First-principles data

| Formula | Space group | Case | Theory | Result |
|---|---|---|---|---|
| wurtzite ZnO | P63mc | (10-10) surface | r2SCAN | E_surf 1.11 J m-2 |
| monoclinic Bi2Mg10Te7 | #5 | light: 520, lifetime: 1, gap: HSE06, bands: semilocal | a photovoltaic cell's simulation (drift-diffusion, with HSE06's gap and AMSET on r2SCAN's bands) | PCE under a 520 nm laser 44.6 %; open-circuit voltage (VOC) at a laser wavelength of 520 nm 1.46 V; short-circuit current per unit incident power under 520 nm laser illumination 384 mA/W; FF (laser, λ = 520 nm) 79 % |
| orthorhombic NiAlBO4(0 1 0) | #62 | - | r2SCAN | E_surf 1.38 J m-2 |
| tetragonal NaCaSb | #129 | - | HSE06 | calculated electronic band gap 1.58 eV |
| orthorhombic Ti3SiO | #63 | - | r2SCAN | atomic volume 13.0 Å^3/atom |
| Fe5Ta3O15 | C2/c | - | HSE06 | calculated electronic band gap 3.30 eV |
| tetragonal Hf2Mo2N | #123 | - | r2SCAN | atomic volume 15.0 Å^3/atom |
| triclinic Sc4Si | #2 | - | r2SCAN | density 3.12 g/cc; energy above the convex hull of competing phases 49 meV per atom; cohesive energy Ec 4.54 eV/atom; DOS(EF) 0.75 per eV per atom |